Calculated properties

Calculations on an extra Cu atom in amorphous HfSiO4 (mean over cells' lowest sites) with r2SCAN+rVV10 on r2SCAN geometries (remark: not checked against measurements; a learned potential made the glass) yield a transition level above valence band (+2/+1) of 1.19 eV.

Calculations on gaseous TaCl4(NEtMe) (name: tetrachloro(ethylmethylamido)tantalum) with ωB97M-V//ωB97X-D3(BJ) (remark: not checked against measurements; the ion is at best metastable) yield an adiabatic ionization energy of 8.43 eV.